PBEsol predicts that AgPd<sub>2</sub>Sn<sub>4</sub> (R-3m) has a formation energy of -0.35 eV/atom.
PBEsol predicts that Ag3Hg (Pm-3m) (remark: without LO-TO splitting) has a highest zone-center phonon of 152 cm-1.
rev-vdW-DF2 gives Sn<sub>2</sub>As<sub>2</sub>Se<sub>5</sub> (P-3m1) a bulk modulus of 45 GPa.
rVV10 gives C2H6O6 (P21/c) (remark: doubtful) a hole mass (harmonic mean over directions) of 1.780 m_e.
PBEsol predicts that GaAl2PAs2 (Imm2) (-3% biaxial strain in the (100) plane, other dimensions held) (remark: without LO-TO splitting) has a highest zone-center phonon of 464 cm-1.
MACE-MPA-0 (machine-learned potential) gives V7Ni (I4/mmm) a lowest optical phonon at the zone centre (negative if imaginary) of 142.2 cm⁻¹.
AM05 gives RuRh<sub>4</sub>Ni<sub>5</sub> (P3m1) a computed band gap of 0.00 eV.
optPBE-vdW gives Ir2I5Br (Cm, #8) a volume of 33.7 Å³/atom.
BEEF-vdW predicts that In<sub>2</sub>Ga<sub>3</sub>P<sub>4</sub>Sb (R3m) has a lowest optical phonon at the zone centre (negative if imaginary) of 25.44 cm⁻¹.
HSE06 gives RbMgCuTe<sub>2</sub> (I-4m2) a computed smallest direct gap of 2.602 eV.
LDA gives Ca<sub>2</sub>CdO<sub>3</sub> (P-3m1) (remark: doubtful: it includes the strain energy of another functional's geometry) a formation energy of -2.64 eV/atom.
TM predicts that In<sub>4</sub>Sb (P-3m1) (on the lattice of In4Bi) has a computed band gap of 0.00 eV.
r2SCAN gives SnGe<sub>5</sub>SeTe<sub>5</sub> (Cm) (-1.5% uniaxial strain along [001]) a volume of 28.1 Å³/atom.
optPBE-vdW gives ScAu4As2 (P42/mnm) a volume of 20.0 Å³/atom.
rev-vdW-DF2 gives YScAu<sub>2</sub>Sn<sub>2</sub> (P3m1) (remark: doubtful: the average over energy may be far from the value at the Fermi level itself, and can even change the other way) a density of states within about 0.2 eV of the Fermi level of 0.231 states/eV per atom.
r2SCAN predicts that Rb2AgCuTe2 (P-6m2) has an electron effective mass of 0.12 m_e.